Calculated properties

HSE run on ferroelectric lithium metaniobate, Pd substitutional on Nb (Pd_Nb) (remark: less sure for a partly filled d or f shell; the host's gap is unsure) finished: trap level E_t − E_v (4+/0) = 1.37 eV, trap depth E_c − E_t (4+/0) = 3.76 eV, trap level E_t − E_v (0/−) = 1.41 eV, trap depth E_c − E_t (0/−) = 3.72 eV, trap level E_t − E_v (3−/4−) = 4.52 eV, trap depth E_c − E_t (3−/4−) = 0.61 eV
r2SCAN+rVV10 with HSE06 band edges + a polaron self-interaction correction run on cubic aluminium antimonide, K substitutional on Al (K_Al), each chemical potential set to the energy per atom of the pure element (remark: not converged with the cell's size; not checked against measurements) finished: formation energy with the Fermi level at midgap = 2.30 eV, most stable charge state with the Fermi level at midgap = -1 e
r²SCAN run on ordered Hf0.5Zr0.5O2 (space group Pc), Mg substitutional on Hf paired with a vacancy on the O sublattice (Mg_Hf–V_O), on the O sublattice with 2 Hf and 1 Zr neighbours, average bond length 2.11 Å, total magnetization 1 μB for q = +1 and 0 μB for q = 0 (remark: one charge is never the lowest (negative U); such energies were too low in their lab check) finished: vertical emission energy for recombination of a conduction band electron with the defect in charge state +1 = 3.25 eV
TASK on r2SCAN+rVV10 geometries run on shorted metal-ferroelectric-metal structure of Pca2_1 ZrO2(001) with W(110) as top and bottom electrodes, 8 cation planes thick, bcc W strained to fit the film, abrupt single-domain model, polarization counted from cubic fluorite, with 1/2 O added for each outermost cation at its top interface, at the bottom electrode (remark: the same calculation in r2SCAN+rVV10 missed its lab check; includes any change in the interface's bonding) finished: electron barrier with polarization pointing away from the electrode minus that with it pointing toward the electrode = -0.42 eV
ωB97M-V//r2SCAN+rVV10 run on amorphous Al2O3 with 7.2 F per nm², ligand transfer F* + AlCl3 → Cl* + AlFCl2, which hands Cl to a top Al atom (originally bonded to 2 O and 2 F), 1.11 nm² cell (remark: r2SCAN+rVV10 missed its lab check on barriers; one patch of a glass that a learned potential made; the barrier may be largely the molecule's release from another site; the surface is metastable, as it has a lower form) finished: activation energy from the adsorbed state = 0.85 eV, transition state energy with respect to the separated reactants = -1.12 eV, reverse barrier height referenced to the adsorbed products = 0.67 eV, max_(i<j) (E_j − E_i) along the reaction path, including desorption = 1.95 eV
G0W0@ωB97X-D3(BJ)//ωB97X-D3(BJ) run on gaseous GaMe2(CH2tBu), name: dimethyl(neopentyl)gallium finished: negative of the energy of occupied level 1 relative to vacuum, counted from the highest, degenerate levels grouped = 9.2 eV
ωB97X-D3(BJ) run on gas-phase protolysis Ti(N(CH3)2)2Cl2 + HI → Ti(N(CH3)2)2ClI + HCl finished: entropy of the singlet transition state relative to the separated reactants at 298 K and 1 bar = -158.2 J/(mol K), ΔZPVE from the separated reactants to the singlet TS = -2.1 kJ mol⁻¹
LAK on r2SCAN geometries run on BAs (F-43m) with Mg on 6.25% of the B sites (2.3×10²¹ cm⁻³), periodic array of neutral dopants, at the undoped r2SCAN lattice, no spin-orbit coupling (remark: not checked against measurements) finished: Fermi level depth below the valence band maximum (undoped host, rigid-band approximation, same hole concentration) = 0.590 eV, DOS(E_F) of the pristine host under equivalent rigid-band hole doping = 6.5e+21 per eV per cm³
HSE06 ΔSCF on r2SCAN+rVV10 geometries run on bare (010)-oriented β-Ga2O3 surface, N atom (bonded to 2 C and Hf, and to Ga of the surface; N-C 1.49 to 1.50 Å, N-Hf 2.22 Å, N-surface Ga 2.02 Å) of intact adsorbed Hf(NMe2)4, 0.73 nm⁻² coverage (remark: its lab check passed, but had no case like this; the surface is metastable, as it has a lower form; partly dissociated, with a bond stretched by over 18%; a bond of the surface opens) finished: N 1s BE (vs. E_vac of the adsorbate-free surface, one-point calibration to experiment) = 404.94 eV
r²SCAN run on wurtzite-type AlN with calcium substituted on 25% and tin on 25% of the cation sites, σ = 0, Al24Ca12Sn12N48 SQS (one configuration), homogeneous P reversal, wurtzite → h-BN-like → inverted wurtzite (remark: the same calculation in r2SCAN+rVV10 missed its lab check; real films switch at far lower fields) finished: intrinsic coercive field from max. dE/dP along the path, forward switching = 25.5 MV/cm, intrinsic E_c from the steepest slope of the path (backward) = 22.4 MV/cm
r²SCAN run on HfO2 (hafnium(IV) oxide) (space group Pca21), (010)-oriented surface, polar orthorhombic structure, axes b < c < a, 20.1 Å slab, with a stepped cut in a cell of 5.24 × 10.10 Å (remark: on a k-mesh that may miss the band edges) finished: calculated band gap E_g of the slab (surface states included) = 4.44 eV
r2SCAN+rVV10 on rescaled rev-vdW-DF2 geometries run on substitutional Sc at the Si site 4.2 Å below the Ru/Si-terminated CsCl-type RuSi(110) surface (remark: the same calculation in rev-vdW-DF2 missed its lab check on pure metals) finished: substitution energy E_sub (Sc on the Si site, elemental solid reference states) = -0.79 eV
HSE06 on r2SCAN geometries run on amorphous In-Ga-Zn oxide (In:Ga:Zn = 4:1:1), In atom (bonded to 6 O at 2.04 to 2.38 Å), defect-free, quenched sample 6 (remark: such values missed their lab check, which had only other elements; a learned potential made the glass) finished: indium-115 quadrupolar coupling C_Q = -372 MHz
BEEF-vdW on rev-vdW-DF2 geometries run on Al(111) (clean surface), ordered monolayer of the carboxylic acid C13H26O2 (R-COOH → RCOO* + ½ H2, R = dodecyl), molecular coverage 4.84 nm⁻², 1 per periodic cell (remark: not checked against measurements) finished: substrate workfunction (WF) before SAM deposition = 4.32 eV
HSE run on zinc-blende InP (space group F-43m), Mg on In's site next to S on P's site, in its lowest form at each charge finished: formation energy relative to the unstrained crystal at -1.5% hydrostatic volume strain, defect charge 0 = -18 meV, formation energy relative to the unstrained crystal at +1.5% hydrostatic volume strain, defect charge 0 = 15 meV, formation energy relative to the unstrained crystal at -2% biaxial strain in the (001) plane, most stable orientation, defect charge 0 = -33 meV, formation energy relative to the unstrained crystal at +2% biaxial strain in the (001) plane, most stable orientation, defect charge 0 = 10 meV, strain-induced shift in formation energy for the lowest-energy defect orientation, uniaxial stress along [110], -1% strain, q = 0 = -8 meV, strain-induced shift in formation energy for the lowest-energy defect orientation, uniaxial stress along [110], +1% strain, q = 0 = 2 meV
rev-vdW-DF2 run on Hf(NEtMe)4 adsorbed on bare TiN(111), ending in Ti, associative (non-dissociative) adsorption at 0.68 nm⁻² (remark: may include a change of the slab's magnetic state; at best metastable, as a reacted form is lower in r2SCAN+rVV10) finished: closest bonding distance of adsorbate N to surface Ti = 2.23 Å